Simulation summary

Calculations on gaseous InF3(SMe2) (name: (dimethyl sulfide)trifluoroindium) with ωB97M-V//ωB97X-D3(BJ) yield an E⁺(R<sub>cation</sub>) − E⁺(R<sub>neutral</sub>) for a cation made of weakly interacting fragments of -1.54 eV and an energy of the optimised anion relative to the vertically formed anion of -1.31 eV.
Calculations on gaseous InCl(PH3) (name: chloro(phosphine)indium) with ωB97M-V//ωB97X-D3(BJ) yield a ΔE<sub>relax</sub> (cation, neutral geometry → cation geometry) of -0.62 eV and an energy of the optimised anion relative to the vertically formed anion of -0.12 eV.
Calculations on gaseous SiMe3F (name: fluorotrimethylsilane) with ωB97M-V//ωB97X-D3(BJ) yield a ΔE<sub>relax</sub> (cation, neutral geometry → cation geometry) of -0.94 eV.
With ωB97M-V//ωB97X-D3(BJ), we obtain for gaseous nPr (name: propyl radical) an energy of the rearranged cation relative to the cation at the neutral geometry of -1.16 eV.
With ωB97M-V//ωB97X-D3(BJ), we obtain for gaseous HfH2F2 (name: difluorodihydridohafnium) an energy of the rearranged cation relative to the cation at the neutral geometry of -2.02 eV and an energy of the optimised anion relative to the vertically formed anion of -0.13 eV.
With ωB97M-V//ωB97X-D3(BJ), we obtain for gaseous PH2(tBu) (name: (tert-butyl)phosphine) a ΔE<sub>relax</sub> (cation, neutral geometry → cation geometry) of -0.62 eV.
With ωB97M-V//ωB97X-D3(BJ), we obtain for gaseous GeH2FCl (name: chlorofluorogermane) a ΔE<sub>relax</sub> (cation, neutral geometry → cation geometry) of -0.30 eV.
With ωB97M-V//ωB97X-D3(BJ), we obtain for gaseous Ni(PF3) (name: (trifluorophosphine)nickel) a ΔE<sub>relax</sub> (cation, neutral geometry → cation geometry) of -0.66 eV and an energy of the optimised anion relative to the vertically formed anion of -0.12 eV.